Crystal  Space group  System  Functional  Remark  Result
amorphous In-Ga-O with In:Ga = 2:1  -  Ga atom (neighbours O at 1.84, 1.86, 1.96 and 2.03 Å; H at 1.75 Å; nearest metal In at 2.97 Å; 1.75 Å from the defect) at an O vacancy holding one H (charge +1; as H on metal; the missing O was bonded to 2 In and 2 Ga; nearest metals Ga at 2.0 Å, In at 2.0 Å, In at 2.2 Å, Ga at 2.5 Å and Ga at 3.7 Å)  HSE06 ΔSCF on r2SCAN geometries  not checked against measurements; a learned potential made the glass; without the cell's charged background, about 0.2 eV higher per unit of positive charge  core-level Ga 2p binding-energy shift (relative to its element's mean in the defect-free film) -0.07 eV
amorphous In-Ga oxide (In:Ga = 1:2)  -  Ga atom (neighbours O at 1.78, 1.82 and 1.88 Å; H at 1.67 Å; nearest metal Ga at 2.93 Å; 1.67 Å from the defect) at an O vacancy holding one H (charge +1; as H on metal; the missing O was bonded to 2 Ga; nearest metals Ga at 1.8 Å, Ga at 2.0 Å, Ga at 2.7 Å, In at 3.3 Å and In at 3.6 Å)  HSE06 ΔSCF on r2SCAN geometries  not checked against measurements; a learned potential made the glass; without the cell's charged background, about 0.2 eV higher per unit of positive charge  core-level Ga 2p binding-energy shift (relative to its element's mean in the defect-free film) 0.50 eV
beta-Ga2O3  C2/m  Ca on Ga's site next to interstitial Ga, charge 0, on the Ga site with 6 O at 1.94 to 2.07 Å, atom: Ga with 4 O at 1.94 to 2.04 Å and 1 Ga at 2.25 Å, part of the defect  HSE06 ΔSCF on r2SCAN geometries  such values missed their lab check, which had only other elements  core-level Ga 2p binding-energy shift (relative to the mean over Ga's sites in the perfect crystal) -0.76 eV
a-InGaZnO (In:Ga:Zn = 1:2:1)  -  Ga atom (with a share of the trapped electrons; neighbours O at 1.89, 1.93 and 1.96 Å; nearest metal Ga at 2.44 Å; 1.55 Å from the defect) at an O vacancy (charge 0; the missing O was bonded to 2 Ga and 1 Zn; nearest metals Ga at 1.6 Å, Ga at 1.9 Å, Zn at 2.6 Å, Ga at 3.0 Å and Ga at 3.1 Å)  r2SCAN ΔSCF  not checked against measurements; a learned potential made the glass  core-level Ga 2p binding-energy shift (relative to its element's mean in the defect-free film) -0.06 eV
a-InGaZnO (In:Ga:Zn = 5:1:6)  -  metal with a share of the trapped electrons at an O vacancy (charge 0)  LAK ΔSCF on r2SCAN geometries  not checked against measurements; a learned potential made the glass; some sites may ionize in a larger cell; some sites include a lasting rearrangement of the glass  core-level Ga 2p binding-energy shift (relative to its element's mean in the defect-free film, mean over 7 sites where that is Ga) -0.48 eV; core-level Ga 2p binding-energy shift (relative to its element's mean in the defect-free film, lowest of 7 sites where that is Ga) -0.97 eV; core-level Ga 2p binding-energy shift (relative to its element's mean in the defect-free film, highest of 7 sites where that is Ga) 0.02 eV; scatter (1σ) of the core-level Ga 2p binding-energy shift (over 7 sites where that is Ga) 0.30 eV; core-level In 3d binding-energy shift (relative to its element's mean in the defect-free film, mean over 26 sites where that is In) -0.32 eV; core-level In 3d binding-energy shift (relative to its element's mean in the defect-free film, lowest of 26 sites where that is In) -0.79 eV